Formula & Symmetry & Case & Functional & Remark & Result \\
\hline
initially bare amorphous HfO₂ surface at an adsorbed HCl coverage of 0.8 nm⁻² & - & surface area of 1.20 nm² per cell & r²SCAN+rVV10 & one patch of a glass that a learned potential made & mean Bader charge (added Cl bonded to 1 Hf) -0.68 e; mean Cl-Hf bond length (added Cl bonded to 1 Hf) 2.386 Å \\
imidazole adsorbed on Mo(110), with half a layer of O in threefold hollows (2×1) & - & coverage 0.89 per nm², intact & r²SCAN+rVV10 & not checked against measurements; at best metastable, as a reacted form is lower in r2SCAN+rVV10 & adsorption energy (negative if bound) -1.44 eV \\
AlRu & No. 221 & freestanding NW (wire axis ∥ [100], D = 0.95 nm), 16 atoms per unit cell, composition Al₈Ru₈ & PBEsol on rescaled r²SCAN geometries & not checked against measurements & excess energy over the bulk crystal (0 K) 0.998 eV/atom; excess energy per nominal surface area (0 K) 2.88 J/m² \\
reactant complex for the gas-phase reaction of SiCl₃(CH₂CH₂CH₃) with SiF(OH)(OSiH₃)₂ to give SiCl₂(CH₂CH₂CH₃)(OSiF(OSiH₃)₂) and HCl & - & singlet; second reactant: a molecular model of a silanol beside a fluoride; surface modeled: silica & PW6B95-D3(BJ)//ωB97X-D3(BJ) & not checked against measurements & enthalpy at 298 K relative to the separated reactants -31.0 kJ/mol \\
amorphous In-Ga-Zn oxide (In:Ga:Zn = 2:1:2) & - & In atom (neighbours O at 2.10, 2.10, 2.19, 2.20, 2.23 and 2.31 Å; nearest metal Ga at 3.04 Å; 4.02 Å from the defect) at an O vacancy (charge +1; the missing O was bonded to 2 Ga and 1 Zn; nearest metals Ga at 1.6 Å, Ga at 1.9 Å, Zn at 2.1 Å, Zn at 3.0 Å and In at 3.2 Å) & HSE06 on r²SCAN geometries & not checked against measurements; a learned potential made the glass; this method's Ga and In couplings were 30 to 70% too small in two measured radicals; the isotropic part lacks core polarization; this form is never the stable one in HSE06 & isotropic ¹¹⁵In hyperfine coupling 28.3 MHz; principal ¹¹⁵In hyperfine value (smallest in size) 27.2 MHz; principal ¹¹⁵In hyperfine value (middle in size) 27.9 MHz; principal ¹¹⁵In hyperfine value (largest in size) 29.8 MHz \\
the gas-phase dissociation SiH2(OH)2⁺ → SiH(OH)2⁺ + H & - & - & ωB97M-V//ωB97X-D3(BJ) & not checked against measurements & dissociation energy at 0 K 0.20 eV \\
Ru(0001)-(2×2) with 0.25 ML of O in hcp sites & - & Ga atom (in CH3Ga; bonded to C, and to 3 Ru of the surface) of reacted GaMe3 (split into CH3Ga (on Ru) and 2 × CH3 (on Ru)), adsorbed at an areal density of 0.99/nm² & PBEsol ΔSCF on r²SCAN+rVV10 geometries & not checked against measurements; other products may be lower & core-level Ga 2p3/2 binding-energy shift (relative to Ga bonded to 3 C in gaseous GaMe3, after adding the adsorbate-free surface's work function) -1.57 eV \\
bcc W(110) / δ-Ni2Si(010) junction & - & stacking from bottom to top, 9:2 coincidence cell, strain ≤ 2.1%, close-packed rows rotated by 6° from one crystal to the next & PBEsol + SOC + Landauer transport & the same calculation in r2SCAN missed its lab check on sharp joins of pure metals; an idealized interface & specific resistance 2.62 fΩ m²; mean electron reflection probability (incident from the lower W) 65.2 %; mean electron reflection probability (incident from the upper Ni2Si) 64.8 %; Landauer conductance per area 0.2477 ×10¹⁵ S/m² \\
stepped silicon (001)-(2×1) surface, nonrebonded SB edge structure, all other surface sites capped by H & - & reaction Cl* + H* → HCl(g) (recombinative desorption) at two neighbouring atoms of a step's edge (Ge-Cl and Ge-H), A = 4.73 nm² per surface cell & r²SCAN+rVV10 & this method missed its lab check on barriers; a spin crossing wasn't calculated; a state with two lone dangling bonds may have a lower, spin-polarized form; its electronic state is in doubt; the saddle may be that of another motion & overall barrier (largest rise from any state to a later one, desorption included) 2.40 eV \\
amorphous In-Ga-Zn-O (In:Ga:Zn = 4:1:1) & - & O atom (bonded to 3 In; 3.10 Å from the defect) at an O vacancy (charge 0; the missing O was bonded to 3 In; nearest metals In at 1.5 Å, In at 1.9 Å, In at 2.9 Å, In at 3.5 Å and In at 3.7 Å) & r²SCAN & such values missed their lab check; a learned potential made the glass; the structure isn't a minimum in HSE06 & quadrupole coupling C_Q of ¹⁷O 4.80 MHz; field-gradient asymmetry η 0.88 \\
amorphous In-Ga-Zn-O (In:Ga:Zn = 1:1:2) & - & O atom (bonded to 2 In and 1 Ga; 3.17 Å from the defect) at interstitial H (charge -1; as H on metal; nearest metals Zn at 1.7 Å, In at 1.9 Å, Zn at 2.3 Å, Zn at 2.9 Å and Ga at 3.1 Å) & LAK on r²SCAN geometries & such values missed their lab check; a learned potential made the glass; usually not the lowest form at this charge; includes a lasting rearrangement of the glass & quadrupole coupling C_Q of ¹⁷O 3.72 MHz \\
amorphous In-Ga-Zn-O (In:Ga:Zn = 1:2:1) & - & O atom (bonded to 1 In, 2 Ga and 1 Zn; to 2 Ga and 1 Zn without the defect; 2.57 Å from the defect) at an O vacancy holding two H (charge 0; as two H on metals; the missing O was bonded to 1 Ga and 3 Zn; nearest metals Zn at 1.7 Å, Zn at 1.9 Å, Zn at 1.9 Å, Ga at 2.4 Å and In at 3.5 Å) & HSE06 on r²SCAN geometries & such values missed their lab check; a learned potential made the glass; includes a lasting rearrangement of the glass & quadrupole coupling C_Q of ¹⁷O -3.43 MHz \\
CH₂C(C)CH₂ adsorbate on an ε-TaN(101̄1) slab with N termination & - & - & rev-vdW-DF2 & this method missed its lab check & formation energy (against CH4(g) and H2(g)) 3.24 eV \\
lone CO molecule on substrate-free graphene with a C6 ring vacancy whose 6 perimeter carbon sites are occupied by nitrogen & - & permeation TS & r²SCAN+rVV10 & - & harmonic wavenumber of the guest with the sheet held still (highest mode) 2235 cm-1; harmonic wavenumber of the guest with the sheet held still (2nd highest mode) 193 cm-1; harmonic wavenumber of the guest with the sheet held still (3rd highest mode) 190 cm-1; harmonic wavenumber of the guest with the sheet held still (4th highest mode) 104 cm-1; harmonic wavenumber of the guest with the sheet held still (5th highest mode) 103 cm-1 \\
Rh on Al(111) in pseudomorphic registry & - & - & r²SCAN+rVV10 & this method missed its lab check on wetting & energy per atom to add monolayer 1 from the unstrained bulk metal (negative if it wets) -0.48 eV; energy per atom to add monolayer 2 from the unstrained bulk metal 0.53 eV; energy per atom to add monolayer 3 from the unstrained bulk metal 0.03 eV; change in surface energy from the first monolayer, against the bulk metal -1.12 J/m²; binding energy per atom of the first monolayer against free atoms (positive if bound) 6.27 eV; energy per atom to bury the first monolayer under the substrate's top layer -0.97 eV \\
Mo(CO)₆ on an initially clean (110) surface of InP & - & undissociated, 0.68 molecules/nm² & HSE06-D3//r²SCAN+rVV10 & the same calculation in r2SCAN+rVV10 missed its lab check & adsorption energy (negative if bound) -0.77 eV \\
the gas-phase reaction SiEt4 + H2S → SiEt3(SH) + C2H6 & - & - & PBE0-D3(BJ) & not checked against measurements; the barrier from the reactants' complex may be much higher & activation enthalpy at 298 K (one step, from separated reactants) 190.8 kJ/mol; activation entropy at 298 K and 1 bar (one step, from separated reactants) -148 J/(mol K) \\
gas-phase PF₃⁺ formation via e⁻ + Fe(PF₃)₂ → Fe(PF₃) + PF₃⁺ + 2e⁻ & - & - & ωB97M-V//ωB97X-D3(BJ) & not checked against measurements; a ground state's spin is unsure & thermochemical threshold energy at 0 K 12.46 eV \\
Zn-Si co-doped h-BN-like AlN (8.33% Zn, 8.33% Si of cation sites), constrained to be planar & - & lattice-matched in plane to wurtzite (0001), biaxially strained by -2%, one SQS supercell (Al₄₀Zn₄Si₄N₄₈) & r²SCAN & not checked against measurements & energy relative to the wurtzite film 610.4 meV per formula unit \\
bare, unpassivated (101̄0) AlN & - & surface Al atom (bonded to 3 N, and to C of the adsorbate; 0.1 Å below the adsorbate-free surface's top heavy atom) beside reacted SiMe4 (split into C3H9Si (on Al and N) and CH3 (on Al)), adsorbed at an areal density of 1.08/nm² & HSE06 ΔSCF on r²SCAN+rVV10 geometries & its lab check passed, but had no case like this; its calibration, in a metal, may not carry over; other products may be lower & core-level Al 2p3/2 binding energy (from the vacuum level of the adsorbate-free surface, calibrated to one measured line) 78.15 eV \\
Mg atom occupying an Ti site in amorphous TiSi & - & site average & r²SCAN & not checked against measurements; a learned potential made the glass & substitution energy (against bulk Mg and bulk Ti) 1.34 eV \\
clean W(110) surface & - & reaction [C7H7N]H* + Hf(NMe2)4 → [C7H7N]Hf(NMe2)3* + HNMe2 (Hf(NMe2)4 = tetrakis(dimethylamido)hafnium) at a full inhibitor layer of p-toluidine (bound by toluidine → C7H8N* + ½ H2; 2.0 per nm²), A = 1.48 nm² per cell & r²SCAN+rVV10 & - & Bader charge of the reacting H atom at the transition state 0.49 e; Bader charge of the reacting Hf atom at the transition state 2.38 e \\
Cu3Au-type Rh₃Hf & - & Fuchs–Sondheimer p = 0, no grain-boundary scattering, averaged over orientations & r²SCAN + SOC + a Boltzmann size-effect model & not checked against measurements; its bulk resistivity comes from a calculation that missed its lab check & square-wire resistivity at 295 K (5 nm wide) 27.3 μΩ cm; square-wire resistivity at 295 K (10 nm wide) 19.4 μΩ cm; square-wire resistivity at 295 K (20 nm wide) 15.4 μΩ cm; square-wire resistivity at 295 K (50 nm wide) 13.1 μΩ cm \\
amorphous In-Ga-Zn oxide (In:Ga:Zn = 1:3:2) & - & O atom (bonded to 2 In, 1 Ga and 1 Zn; 3.31 Å from the defect) at interstitial H (charge -1; as a hydroxyl; nearest metals Ga at 2.4 Å, Ga at 2.4 Å, In at 2.6 Å, In at 2.6 Å and Ga at 3.0 Å) & HSE06 on r²SCAN geometries & such values missed their lab check; a learned potential made the glass; it may ionize in a larger cell; metals trap two of the electrons, and in HSE06 such forms are almost never as stable as charge +1 & quadrupole coupling C_Q of ¹⁷O 4.26 MHz \\